First-principles data

crystal	symmetry	case	expt.	functional	remark	electron affinity χ [eV]
Zn2SnO4	Pbam	(010) surface, 9.7 Å film	Zn2SnO4 (Fd-3m): electron affinity = 4.1 eV	PBE	-	4.85
ordered W₀.₅Mo₀.₅S₁.₅Te₀.₅	-	2D sheet	-	LDA	doubtful	4.66
alpha-SnO	P4/nmm	sheet, 3 layers	SnO (P4/nmm): electron affinity = 3.8 eV (printed film about 4 nm thick, UPS)	r2SCAN	-	3.77
SrCu₂O₃	Pmmn	(100) surface plane, 7.9 Å slab	-	PBEsol	-	4.31